Calculated properties

DFT-PBE predicts that Sr$_{4}$Ta$_{2}$O$_{9}$ (P$\bar{3}$m1) has a computed band gap of 3.50 eV. Experiment gives Sr4Ta2O9 (cubic) a band gap of 4.81 eV (powder).
r2SCAN+rVV10 predicts that Fe2Se3S (P21) has a net magnetization of 0.00 Bohr magnetons per atom.
DFT-r2SCAN gives CeNb3O9 (Ima2) a net magnetization of 0.00 Bohr magnetons per atom.
DFT-r2SCAN gives ZrMnSi (Pnma) a net magnetization of 0.00 Bohr magnetons per atom.
DFT-r2SCAN predicts that Fe$_{4}$HfN$_{5}$ (P3m1) has an E$_{f}$ of -0.50 eV per atom.
G₀W₀@r2SCAN, before the exciton gives cubic CsSnCl3 (Pm-3m) a computed G0W0 band gap without excitonic effects of 1.87 eV.
PBEsol+DMFT at 1200 K, paramagnetic predicts that MgAlCrO$_{4}$ spinel (Imma) (double counting: following, kelvin: 1200) has a largest long-lived local moment of the paramagnet along a single axis from dynamical mean-field theory of 2.9 μ_B and a maximum root-mean-square z component of the instantaneous local moment in DMFT of 3.08 μ_B.
DFT-r2SCAN gives Na5LiO3 (P-3m1) a net magnetization of 0.00 Bohr magnetons per atom.
DFT-PBE gives TaWB$_{2}$ (Pnma) an E$_{f}$ of -0.60 eV per atom.
DFT-r2SCAN predicts that EuBeSbO$_{5}$ (C2/c) has a ρ of 6.48 g/cm³ and an E$_{coh}$ per atom of 5.27 eV per atom.
DFT-HSE06 predicts that RbHgF$_{3}$ (P6$_{3}$/mmc) has a computed band gap of 3.94 eV.
DFT-r2SCAN predicts that Cs$_{2}$HgMnCl$_{6}$ (R$\bar{3}$m) has a computed band gap of 1.43 eV.
DFT-HSE06 gives rubidium iron molybdate (P$\bar{3}$m1) a cell volume per atom of 18.1 A^3/atom.
PBE+D3 gives (C3NSCl3)2(Cl2) (P-1) an E$_{f}$ of 0.00 eV per atom.
DFT-r2SCAN gives BaPbF6 (R-3) a ρ of 6.33 g/cm³ and an E$_{coh}$ per atom of 4.23 eV per atom.
DFT-r2SCAN gives Mn$_{3}$Ru (Fm$\bar{3}$m) a ρ of 7.88 g/cm³, an E$_{coh}$ per atom of 4.11 eV per atom and a N(E$_{F}$) of 0.61 per eV per atom.
r2SCAN+D4 predicts that hexagonal Ge2Sb2Te5 (P-3m1) has a computed band gap of 0.00 eV. As measured, it has an optical gap of 0.5 eV (hexagonal).
DFT-r2SCAN predicts that LiMg$_{2}$Zr$_{4}$Cu (P4/mmm) has a net magnetization of 0.00 Bohr magnetons per atom.
r2SCAN+rVV10 predicts that HgMnBr$_{4}$ (R$\bar{3}$m) has an E$_{f}$ of -0.86 eV per atom.
DFT-r2SCAN predicts that Ti4Be3Si3 (Pmmm) has an E$_{f}$ of -0.59 eV per atom.
DFT-PBE gives palladium(II) chloride (P4/mmm) an E$_{f}$ of -0.46 eV per atom. In the lab, PdCl2 (phase not stated) shows a formation enthalpy of -199 kJ/mol, or -0.687 eV/atom (298 K).
r2SCAN+U gives B8 magnesium oxide a net magnetization of 0.00 Bohr magnetons per atom.
DD-r2SCANH with spin-orbit coupling gives RbLiBeF$_{4}$ (P6$_{3}$) an offset of the lowest direct gap above the band gap computed with DD-r²SCANH of 0.04 eV.
DFT-r2SCAN predicts that CdCr2SeS3 (Imm2) has a net magnetization of 0.86 Bohr magnetons per atom.